DFT results

compound; system; functional; remark; infrared band strength per cell for out-of-plane polarisation [km/mol]
α-cristobalite SiO2(101) surface with 4.9 single silanol groups per nm²; band of the antisymmetric C-H stretch of CH3 bonded to Si (4 modes per cell) at the reacting site after the step O-H* + SiMe3(NEt2) → O-SiMe2(NEt2)* + CH4, 1.6 nm² cell; GGA-PBEsol; "not checked against measurements; the product may have lower forms"; 5.1